Computed values

Task: estimate the VASP (PBE) result for a 10-µm-thick 4H-SiC layer with a doping concentration of 2 × 10¹⁵ cm⁻³ (remark: an upper limit).
Answer: log₁₀ of the tunnelling current density Jt at the breakdown voltage -20 A/cm²